Calculated properties

According to PBEsol, S incorporated on the O sublattice in β-Ga2O3 in C2/m (three-coordinated O site next to two octahedral Ga, defect charge +2, S relaxed away from the ideal site) has an interatomic distance between S and the closest of the oxygen atoms neighboring it or its unrelaxed position of 1.68 Å, a k_stretch(S–O) for the O closest to S among those adjacent to it or to its initial site of 17.5 eV/Å², an interatomic distance between S and the closest of the gallium atoms neighboring it or its unrelaxed position of 2.25 Å, a k_stretch(S–Ga) for the Ga closest to S among those adjacent to it or to its initial site of 8.8 eV/Å², an interatomic distance from S to its 2nd nearest Ga among the neighbours of S and of its original site of 2.35 Å and a k_stretch(S–Ga) for the 2nd nearest Ga neighbouring S or its starting site of 5.8 eV/Å².